Formula & System & Theory & Remark & Result \\
\hline
pristine W(110) & reaction Hf(MeCp)2Me2 → C14H19Hf* + H* (by C-H scission; Hf(MeCp)2Me2 = dimethylbis(methylcyclopentadienyl)hafnium) at a full inhibitor layer of acetic acid (bound by AcOH → C2H3O2* + ½ H2; 7.4 per nm²), 10 Pa gas pressure, 1.48 nm² cell & transition-state theory on rev-vdW-DF2//r2SCAN+rVV10 & not checked against measurements; from a constrained structure, not a true saddle; the inhibitors move aside, over an unknown barrier; with estimated vibrations & log10 γ (γ = reaction probability per collision) at 250 °C -49.2 \\
pristine Cu(111) & trihydrido(trimethylamine)aluminium adsorbed on a full inhibitor layer of butanethiol (bound by BuSH → C4H9S* + ½ H2; 6.1 per nm²), surface cell area 1.48 nm² & r2SCAN+rVV10 & - & shortest H···H distance between the molecule and an inhibitor 2.35 Å; precursor Al height above the top non-hydrogen atom of the undisturbed layer 3.7 Å; net Bader charge on the adsorbed molecule 0.01 e \\
amorphous HfO2 with 6.7 OH per nm² & reaction Hf(NEtMe)4 → HfC12H32N4(H)* (in which the surface's O-H bond parts, with what it took from the surface in brackets; Hf(NEtMe)4 = tetrakis(ethylmethylamido)hafnium) at a full inhibitor layer of ethanol (bound by EtOH + OH* → C2H5O* + H2O; 5.9 per nm²), less one molecule per cell,, 1.19 nm² cell & HSE06-D3(BJ)//r2SCAN+rVV10 & not checked against measurements; an unconfirmed saddle; crowded by its periodic images; one patch of a glass that a learned potential made & activation barrier from the adsorbed state 0.76 eV \\
a-SiO2 (4.1 OH/nm²) & reaction O-H* + RuCpEt(CO)2 → O-Ru(C5H5)(CO)2* + C2H6 (RuCpEt(CO)2 = dicarbonyl(cyclopentadienyl)(ethyl)ruthenium) at a full inhibitor layer of acetic acid (bound by AcOH + OH* → C2H3O2* + H2O; 3.4 per nm²), 10 Pa gas pressure, 1.45 nm² cell & transition-state theory on ωB97M-V//r2SCAN+rVV10 & not checked against measurements; a higher saddle may lie on the way; a spectator ligand has slipped on or left its metal; an unconfirmed saddle; one patch of a glass that a learned potential made; the separated products may be too high; the slab has a lower form; with estimated vibrations & log10(net TOF / s⁻¹) at 150 °C, without competing reactions -32.7; log10(net TOF / s⁻¹) at 250 °C, without competing reactions -26.7; log10(net TOF / s⁻¹) at 350 °C, without competing reactions -22.6 \\
amorphous Si3N4 surface with 4.3 NH2 nm⁻² and 4.3 NH nm⁻² & MoO2Cl2 adsorbed on a full inhibitor layer of octylphosphonic acid (bound by OctPO3H2 + NH2* → PC8H18O3* + NH3; 4.3 per nm²), surface cell area 1.16 nm² & HSE06-D3(BJ)//r2SCAN+rVV10 & not checked against measurements; one patch of a glass that a learned potential made; the slab has a lower form & ΔE_ads for the molecularly adsorbed state (negative = stable) -0.44 eV \\
a-Al2O3 (7.2 OH/nm²) & MoCl5 adsorbed on a full inhibitor layer of CF3COOH (bound by CF3COOH + OH* → C2O2F3* + H2O; 3.6 per nm²), less one molecule per cell,, surface cell area 1.11 nm² & optB88-vdW//r2SCAN+rVV10 & not checked against measurements; one patch of a glass that a learned potential made; the slab has a lower form & ΔE_ads for the molecularly adsorbed state (negative = stable) -1.32 eV \\
pristine Ru(0001) & reaction SiH2(NEt2)2 → C8H21N2Si* + H* (by C-H scission; SiH2(NEt2)2 = bis(diethylamino)silane) at a full inhibitor layer of butanethiol (bound by BuSH → C4H9S* + ½ H2; 5.7 per nm²), less one molecule per cell,, 10 Pa gas pressure, 1.57 nm² cell & transition-state theory on optB88-vdW//r2SCAN+rVV10 & not checked against measurements; an unconfirmed saddle; with estimated vibrations & log10 of the rate constant from the adsorbed state in s⁻¹ at 250 °C -0.7 \\
clean TiN(100) surface & reaction Hf(MeCp)2Me2 → Hf(MeCp)2Me* + Me* (Hf(MeCp)2Me2 = dimethylbis(methylcyclopentadienyl)hafnium), 10 Pa gas pressure, 1.78 nm² cell & transition-state theory on r2SCAN+rVV10 & this method missed its lab check on sticking probabilities; from a constrained structure, not a true saddle; its electronic state is in doubt; with estimated vibrations & log10(A / s⁻¹) for the reaction from the adsorbed state at 250 °C 12.3; log10 of the rate constant from the adsorbed state in s⁻¹ at 250 °C 1.6 \\